DFT results

When Sn5Ge3O8 (space group Cm) is calculated with r2SCAN meta-GGA (remark: doubtful), the harmonic mean of the directional hole effective masses is 3.834 m0. When rhombohedral ordered Si0.5Ge0.5 (space group R-3m) (uniaxially strained by +1% along [0001]) is calculated with r2SCAN meta-GGA, the harmonic mean of the directional hole effective masses is 0.164 m0. We ran DFT (PBEsol) on a 2D form of ordered W0.5Mo0.5S2 (uniaxial strain of -0.75% parallel to the shortest primitive vector) and found that its harmonic mean of the directional hole effective masses is 0.495 m0, its E(ε) − E(0) is 0.822 meV/atom and its 2D uniaxial stress σ (positive in tension) is -1.091 N/m. When a 2D form of GeSe (lattice fixed to that of GeS) is calculated with revPBE, the harmonic mean of the directional hole effective masses is 0.184 m0. We ran DFT (PBEsol) on 2H-AlN ((10-10) in-plane biaxial strain of +1%) and found that its harmonic mean of the directional hole effective masses is 0.696 m0. When orthorhombic Pb2ZrSnO6 (space group Amm2) is calculated with DFT (PBE), the harmonic mean of the directional hole effective masses is 0.696 m0. We ran PBE+D3 on hexagonal ordered AlSe0.5S0.5 (space group P-6m2) and found that its harmonic mean of the directional hole effective masses is 0.508 m0. We ran DFT (PBEsol) on tetragonal Ba2ZnH6 (space group I4/mmm) and found that its harmonic mean of the directional hole effective masses is 0.299 m0. We ran DFT (PBE) on Sr3HfSnO7 (space group I4mm) and found that its harmonic mean of the directional hole effective masses is 1.353 m0. Experiment gives unstrained ZnSiP2 (I-42d) a hole mass of 0.4 m_e (300 K, Hall effect). When chalcopyrite-type ZnSiP2 (lattice fixed to that of ZnGeP2) is calculated with RPBE, the harmonic mean of the directional hole effective masses is 0.272 m0. When rhombohedral ScInAlGaO6 (space group R3) ((0001) in-plane biaxial strain of -1.5%) is calculated with vdW-DF, the harmonic mean of the directional hole effective masses is 2.063 m0. We ran DFT (PBEsol) on orthorhombic SnWO5 (space group Pmc2_1) (remark: doubtful) and found that its harmonic mean of the directional hole effective masses is 2.496 m0. We ran GFN1-xTB (tight binding) on tetragonal CSi5N8 (space group I-4) and found that its harmonic mean of the directional hole effective masses is 2.343 m0. We ran DFT (PBEsol) on orthorhombic ordered Mo0.5W0.5O3 (space group Amm2) ((001) in-plane biaxial strain of +1.6%) (remark: doubtful) and found that its harmonic mean of the directional hole effective masses is 1.661 m0. In the lab, C (diamond, Fd-3m) shows a hole mass of 1.1 m_e (single crystal, 1e+16 carriers per cm³, 300 K, type IIb, p-type, optical). We ran non-SCC DFTB (tight binding) on lonsdaleite (C) ((0001) in-plane biaxial strain of +1.6%) and found that its harmonic mean of the directional hole effective masses is 0.586 m0, its E(ε) − E(0) is 12.09 meV/atom and its mean in-plane normal stress in the tension-positive convention is 20.38 GPa. When tetragonal KAlHf2O6 (space group P4/mmm) is calculated with r2SCAN meta-GGA (remark: doubtful), the harmonic mean of the directional hole effective masses is 1.912 m0. We ran DFT (PBEsol) on chalcopyrite NaPN2 (space group I-42d) ((001) in-plane biaxial strain of -1.6%) (remark: doubtful) and found that its harmonic mean of the directional hole effective masses is 1.944 m0. We ran DFT (PBE) on ZrTiO4 (space group Pmn21) (+2% biaxial strain in the (001) plane, other dimensions held) (remark: doubtful) and found that its harmonic mean of the directional hole effective masses is 4.620 m0. When LaTaO4 (space group Cmc21) (+1% biaxial strain in the (001) plane) is calculated with DFT-LDA (remark: doubtful), the harmonic mean of the directional hole effective masses is 2.112 m0. We ran r2SCAN meta-GGA on monoclinic ordered Si2.5Ge0.5N4 (space group Pm) ((001) in-plane biaxial strain of -3%) (remark: doubtful) and found that its harmonic mean of the directional hole effective masses is 1.354 m0 and its E(ε) − E(0) is 30.42 meV/atom. We ran DFT (PBEsol) on rhombohedral Sr2LaTaO6 (space group R-3) (remark: doubtful) and found that its harmonic mean of the directional hole effective masses is 3.013 m0. We ran DFT (PBE) on monoclinic CuGaSSe (space group Cc) ((100) in-plane biaxial strain of -2.4%) and found that its harmonic mean of the directional hole effective masses is 0.222 m0, its E(ε) − E(0) is 10.83 meV/atom and its mean in-plane normal stress in the tension-positive convention is -3.443 GPa. We ran PBE+D3 on cubic SrCaSn2O6 (space group Fm-3m) (at p = 5 GPa) and found that its harmonic mean of the directional hole effective masses is 1.022 m0. We ran DFT (PBEsol) on rhombohedral Al7PAs6 (space group R3) and found that its harmonic mean of the directional hole effective masses is 0.251 m0, its modulus of rigidity (Hill average) is 40.38 GPa, its Hill-averaged Young's modulus is 102.5 GPa, its elastic constant C11 is 135.9 GPa and its elastic constant C12 is 47.67 GPa. We ran DFT-LDA on WMoTe4 (space group P-6m2) (remark: doubtful) and found that its harmonic mean of the directional hole effective masses is 1.442 m0. When monoclinic HfO2 (space group P21/c) (-0.75% biaxial strain in the (001) plane) is calculated with DFT (PBEsol) (remark: doubtful), the harmonic mean of the directional hole effective masses is 2.776 m0. We ran PBE+D3(BJ) on Cd3HgS2Se2 (space group Pmm2) (+1.5% biaxial strain in the (100) plane) (remark: doubtful: the gap is so narrow that the bands may be inverted) and found that its harmonic mean of the directional hole effective masses is 0.110 m0. We ran DFT (PBE) on monoclinic ordered Hf0.5Ti0.5O2 (space group Pc) (uniaxially strained by -1% along [100]) (remark: doubtful) and found that its harmonic mean of the directional hole effective masses is 2.598 m0. When monoclinic Bi2ZrWO8 (space group C2) ((010) in-plane biaxial strain of +2.4%) is calculated with DFT (PBE), the harmonic mean of the directional hole effective masses is 0.863 m0. When rhombohedral MgZnSn2O6 (space group R3) is calculated with r2SCAN meta-GGA, the harmonic mean of the directional hole effective masses is 1.978 m0. We ran LAK on tetragonal Ba2TiZrO6 (space group P4/mmm) (uniaxially strained by +2% along [100]) and found that its harmonic mean of the directional hole effective masses is 1.396 m0. When orthorhombic AlB3N3P (space group Pmm2) is calculated with r2SCAN meta-GGA (remark: doubtful), the harmonic mean of the directional hole effective masses is 0.440 m0.